AuSbTe2 in R3m (-1.5% equibiaxial strain in (0001), other strain components zero) was studied in PBE (remark: doubtful), where its elastic strain energy equals 4.628 meV atom⁻¹.

InGaAl2O6 in R3 (-1% uniaxial strain along [0001]) was studied in PET-OMAD-S (machine-learned potential), where its elastic strain energy equals 0.813 meV atom⁻¹ and its σ (uniaxial, tension positive) equals -2.789 GPa.

Within PBEsol, PbSn4Se5 in I4/mmm (+0.75% [100] uniaxial strain) is found to have an elastic strain energy of 0.261 meV atom⁻¹ and a σ (uniaxial, tension positive) of 0.436 GPa.

Within PET-OMat-S+D3(BJ) (machine-learned potential), γ-Si3N4 in Fd-3m (+2.4% biaxial strain in the (001) plane) is found to have an elastic strain energy of 16.91 meV atom⁻¹ and an average of the two in-plane principal stresses (tension taken as positive) of 12.99 GPa.

Co5Cu in P-62m (+3.6% [1-100] uniaxial strain) was studied in MEAM (force field), where its elastic strain energy equals 9.186 meV atom⁻¹ and its σ (uniaxial, tension positive) equals 6.916 GPa.

tungsten mononitride in P6_3mc (+3% equibiaxial strain in (0001), other strain components zero) was studied in MACE-MPA-0 (machine-learned potential), where its elastic strain energy equals 38.60 meV atom⁻¹ and its average of the two in-plane principal stresses (tension taken as positive) equals 15.37 GPa.

Within PBE, HfZrNb2O8 in P2/m (+1.5% [010] uniaxial strain) is found to have an elastic strain energy of 1.120 meV atom⁻¹ and a σ (uniaxial, tension positive) of 2.576 GPa.

wurtzite cadmium monosulfide (biaxial ε∥ = +3%, (0001) plane) was studied in LDA, where its elastic strain energy equals 13.70 meV atom⁻¹ and its average of the two in-plane principal stresses (tension taken as positive) equals 3.033 GPa.

Na4IrO4 in I4/m (-2.4% [110] uniaxial strain) was studied in SevenNet-0 (machine-learned potential), where its elastic strain energy equals 0.610 meV atom⁻¹ and its σ (uniaxial, tension positive) equals -0.695 GPa.

potassium yttrium tetrafluoride in R-3m (+4.5% shear, axes [0001] and [1-100]) was studied in SevenNet-0 (machine-learned potential), where its elastic strain energy equals 2.518 meV atom⁻¹ and its shear stress τ equals 1.062 GPa.

GeSi11 in Cm (biaxial ε∥ = -2.4%, (001) plane) was studied in PBEsol, where its elastic strain energy equals 13.86 meV atom⁻¹ and its average of the two in-plane principal stresses (tension taken as positive) equals -4.659 GPa.

Within PET-OMat-S+D3(BJ) (machine-learned potential), NaGaSi2O6 clinopyroxene (+1.5% [010] uniaxial strain) is found to have an elastic strain energy of 1.179 meV atom⁻¹ and a σ (uniaxial, tension positive) of 2.365 GPa.

Within r²SCAN+D4, lanthanum sesquioxide in P-3m1 (+2.4% equibiaxial strain in (10-10), other strain components zero) is found to have an elastic strain energy of 14.49 meV atom⁻¹ and an average of the two in-plane principal stresses (tension taken as positive) of 5.629 GPa.

Within LDA, MgZn3O4 in P3m1 (+1% biaxial strain in the (0001) plane) is found to have an elastic strain energy of 1.442 meV atom⁻¹ and an average of the two in-plane principal stresses (tension taken as positive) of 1.940 GPa.

A sheet of MoTe4Br (+2% uniaxial strain in its plane, at right angles to a shortest lattice vector) was studied in PBEsol, where its elastic strain energy equals -0.311 meV atom⁻¹ and its in-plane uniaxial stress (+ tensile, − compressive) equals 0.073 N/m.

Within PET-OMat-S (machine-learned potential), Pb2Hg3S5 in I-4m2 (-3% equibiaxial strain in (001), other strain components zero) is found to have an elastic strain energy of 15.42 meV atom⁻¹ and an average of the two in-plane principal stresses (tension taken as positive) of -2.874 GPa.

ordered Ge0.2Si0.8C in I-4m2 (biaxial ε∥ = +1.6%, (001) plane) was studied in PET-OMat-S (machine-learned potential), where its elastic strain energy equals 6.476 meV atom⁻¹ and its average of the two in-plane principal stresses (tension taken as positive) equals 5.991 GPa.

KLaRu2O6 in P4/mmm (-2.4% uniaxial strain along [001]) was studied in SevenNet-0 (machine-learned potential), where its elastic strain energy equals 4.059 meV atom⁻¹ and its σ (uniaxial, tension positive) equals -4.315 GPa.

AgCuTa2O6 in R32 (+0.5% [0001] uniaxial strain) was studied in PET-OMat-S (machine-learned potential), where its elastic strain energy equals 0.150 meV atom⁻¹ and its σ (uniaxial, tension positive) equals 0.804 GPa.

InGa3Se4 in P3m1 (-2.4% uniaxial strain along [11-20]) was studied in revPBE+D3(BJ), where its elastic strain energy equals 3.401 meV atom⁻¹ and its σ (uniaxial, tension positive) equals -1.823 GPa.

Within MACE-MPA-0 (machine-learned potential), lanthanum yttriate in P-3m1 (biaxial ε∥ = +3.6%, (0001) plane) is found to have an elastic strain energy of 24.62 meV atom⁻¹ and an average of the two in-plane principal stresses (tension taken as positive) of 6.590 GPa.

orthorhombic tridymite (silicon(IV) oxide) in C222_1 (+1% [100] uniaxial strain) was studied in MACE-MPA-0 (machine-learned potential), where its elastic strain energy equals 0.325 meV atom⁻¹ and its σ (uniaxial, tension positive) equals 0.659 GPa.

Mg2ScGa3O8 in Cm (biaxial ε∥ = -1.5%, (001) plane) was studied in MACE-MPA-0+D3(BJ) (machine-learned potential), where its elastic strain energy equals 3.186 meV atom⁻¹ and its average of the two in-plane principal stresses (tension taken as positive) equals -3.143 GPa.

HfSnGe2O8 in Cmm2 (biaxial ε∥ = +2.25%, (001) plane) was studied in LDA, where its elastic strain energy equals 11.72 meV atom⁻¹ and its average of the two in-plane principal stresses (tension taken as positive) equals 7.822 GPa.

Within r²SCAN, CaBaHfZrO6 in Pm (uniaxial ε_[100] = +3%, ε⊥ = 0) is found to have an elastic strain energy of 7.720 meV atom⁻¹ and a σ (uniaxial, tension positive) of 5.720 GPa.

ε-indium(II) selenide (+3% equibiaxial strain in (0001), other strain components zero) was studied in PET-OMAD-S+D3(BJ) (machine-learned potential), where its elastic strain energy equals 13.91 meV atom⁻¹ and its average of the two in-plane principal stresses (tension taken as positive) equals 2.519 GPa.

dolomite-type BaB2TiO6 (+1% [0001] uniaxial strain) was studied in SevenNet-0 (machine-learned potential), where its elastic strain energy equals 0.244 meV atom⁻¹ and its σ (uniaxial, tension positive) equals 0.617 GPa.

WPt3 in I4/mmm (-2.25% equibiaxial strain in (001), other strain components zero) was studied in PET-OMat-S (machine-learned potential), where its elastic strain energy equals 33.45 meV atom⁻¹ and its average of the two in-plane principal stresses (tension taken as positive) equals -16.28 GPa.

Within SevenNet-l3i5 (machine-learned potential), GaAlO3 in Cm (+1.5% [100] uniaxial strain) is found to have an elastic strain energy of 1.133 meV atom⁻¹ and a σ (uniaxial, tension positive) of 2.368 GPa.

ordered Ta0.75Nb0.25C in R-3m (biaxial ε∥ = +1.5%, (0001) plane) was studied in PET-MAD-S 1.6 (machine-learned potential), where its elastic strain energy equals 5.581 meV atom⁻¹ and its average of the two in-plane principal stresses (tension taken as positive) equals 5.370 GPa.

Within PET-OMAD-S (machine-learned potential), a sheet of GeSnS2Se2 (-2.4% biaxial strain in its plane) is found to have an elastic strain energy of 13.34 meV atom⁻¹ and a mean normal membrane stress (tension positive) of -2.474 N/m.

Within CHGNet 0.3.0+D3(BJ) (machine-learned potential), MgZn5O6 in P3m1 (+2% equibiaxial strain in (0001), other strain components zero) is found to have an elastic strain energy of 8.474 meV atom⁻¹ and an average of the two in-plane principal stresses (tension taken as positive) of 5.403 GPa.